formula & space group & system & functional & remark & result \\
\hline
PtCs$_2$F$_4$Cl$_2$(100) & I4/mmm & 13.9 Å film & HSE12 & - & electron affinity 4.0 eV \\
Co3Ni2Ag & P-6m2 & - & HSE06 & - & computed electronic band gap 0.0 eV \\
NaCsPH & P3m1 & Ge dopant on a P site, 11.1% Ge & HSE03 & doubtful & computed maximum gap around the Fermi energy 0.567 eV; computed ε(lowest unoccupied) − ε(highest occupied) 0.567 eV \\
ReCrRh$_6$As$_8$ & Cm & - & r²SCAN & - & D(E) averaged from about 0.4 eV below to about 0.4 eV above E$_F$ 0.376 states/eV per atom; spin polarization near the Fermi level -11.64 %; highest spin moment of any atom 2.428 Bohr magnetons \\
Al$_3$Ga$_2$P$_5$(100) & C2 & 12.9 Å film & HSE06 & - & computed direct gap E$_g$,dir 1.630 eV \\
Ni$_2$Co$_3$Fe$_2$ & - & thin (100)-oriented layer, about 8 Å thick (on the ordered crystal's own axes), with Ru for the outermost Fe & HSEsol & - & D(E) averaged from about 0.2 eV below to about 0.2 eV above E$_F$ 0.284 states/eV per atom; spin polarization near the Fermi level -33.39 %; highest spin moment of any atom 3.217 Bohr magnetons \\
AgPd$_6$Hf & P4/mmm & Pt dopant on a Pd site (next to 4 Ag and 8 Pd), 1 in 24 & OFR2 & - & D(E) averaged from about 0.4 eV below to about 0.4 eV above E$_F$ 0.779 states/eV per atom \\
AlPtNb$_6$ & Pm$\bar{3}$ & neutral Nb on the Al site, 32-atom cell & r²SCAN & - & D(E) averaged from about 0.4 eV below to about 0.4 eV above E$_F$ 1.049 states/eV per atom \\
Al7N2As5 & Cm & Se substituting for As (site 3 of 3), 1 in 10 & SCAN+rVV10 & - & computed ε(lowest unoccupied) − ε(highest occupied) 0.000 eV \\
Mo$_2$TaN$_3$ & P$\bar{3}$1m & neutral N monovacancy, 36-atom cell, from the pure elements & r²SCAN & - & formation energy E$_f$ 2.3 eV \\
Si$_8$CGe$_7$ & Cm & neutral O interstitial, 32-atom cell & GGA-PBEsol & - & D(E) averaged from about 0.4 eV below to about 0.4 eV above E$_F$ 0.112 states/eV per atom \\
CuGdO$_2$(11$\bar{2}$0) & R$\bar{3}$m & 3.6 Å film & HISS & - & magnetic moment per atom 1.8 μB/atom \\